Simulation summary

lithium iodide (100) [Fm-3m]/tellurium dioxide (101) [P41212] stack / r2SCAN+rVV10 / ideal work of separation (W_sep): 0.454 J/m² / shortest film–substrate distance: 1.87 Å / interface dipole: 0.824 eV
titanium nitride (100) [Fm-3m]/tungsten monoboride (001) [I41/amd] stack / r2SCAN+rVV10 / ideal work of separation (W_sep): 3.77 J/m² / shortest film–substrate distance: 2.12 Å / Φ(TiN) − Φ(WB): -1.67 eV
tin dioxide (110) [P42/mnm] contacted by Ag3Sn(001) [Pmmn], lattice match 3 / r2SCAN+rVV10 with HSE06 band edges (remark: this method failed a lab check: a barrier's change between two metals on one substrate) / ΦBn: -0.316 eV / ΦBp: 3.17 eV
boron arsenide (110)–molybdenum interface / r²SCAN / interfacial energy: 1.84 J/m²
orthorhombic BHf [Cmcm], partner: GaN(10-10) / GGA-PBEsol / adhesion energy per unit area on GaN(10−10) calculated with PBEsol: 2.23 J/m² / Wad/W_coh with GaN(10−10) (PBEsol): 0.56 / PBEsol interfacial energy with GaN(10−10): 1.52 J/m²
titanium nitride (100) [Fm-3m]/Ba2Nb5O9(001) [P4/mmm] stack / r2SCAN+rVV10 / ideal work of separation (W_sep): 2.57 J/m² / shortest film–substrate distance: 2.10 Å / Φ(TiN) − Φ(Ba2Nb5O9): -0.321 eV
tin disulfide (0001) [P-3m1] deposited on gallium phosphide (111)B [F-43m] / r2SCAN+rVV10 with HSE06 band edges / band offset VBM(SnS2) − VBM(GaP): -1.89 eV / band offset CBM(SnS2) − CBM(GaP): -1.82 eV
orthorhombic B3TiW [Cmcm], partner: Cu(001), face: (1 1 0) / r2SCAN+rVV10 / Wad on Cu(001) (r²SCAN+rVV10): 4.26 J/m² / wetting ratio with the copper (001) surface calculated using r2SCAN with the rVV10 van der Waals correction: 1.04
rhombohedral KO3Ta [R-3] / r²SCAN / shear modulus: 37 GPa / elastic modulus (E): 97 GPa [experimental value: KO3Ta (Pm-3m): shear modulus 124 GPa, Young's modulus 316 GPa]
silicon(110) [Fd-3m] deposited on calcium cyanamide (01-12) [R-3m], lattice match 2 / r2SCAN+rVV10 with HSE06 band edges / band offset VBM(Si) − VBM(CaCN2): 3.38 eV / band offset CBM(Si) − CBM(CaCN2): -0.356 eV
triclinic O5W2 [P-1] / r²SCAN / enthalpy of formation: -2.2 eV per atom [experimental value: O5W2 (phase not stated): formation enthalpy -337.9 kcal/mol, or -2.093 eV/atom (298 K)]
tetragonal ReSiZr [P4/nmm] / r²SCAN (remark: the magnetic order is undecided) / net magnetic moment μ: 0.1 μB/atom
potassium fluoride (100) [Fm-3m] deposited on LiRhO2(0001) [R-3m] / r2SCAN+rVV10 with HSE06 band edges / band offset VBM(KF) − VBM(LiRhO2): -3.95 eV / band offset CBM(KF) − CBM(LiRhO2): 1.06 eV
dicalcium aluminate (010) [Ima2]/Ca2Ga2O5(010) [Ima2] stack / r2SCAN+rVV10 / ideal work of separation (W_sep): 3.24 J/m² / shortest film–substrate distance: 1.79 Å / interface dipole: -0.00757 eV
Fm-3m LiCl(100) on Pnma NdBO3(101) / r2SCAN+rVV10 / ideal work of separation (W_sep): 0.590 J/m² / shortest film–substrate distance: 1.89 Å / interface dipole: 0.699 eV
rhombohedral CdIn5O12Sn2 [R3] / r²SCAN / shear modulus: 61 GPa / elastic modulus (E): 163 GPa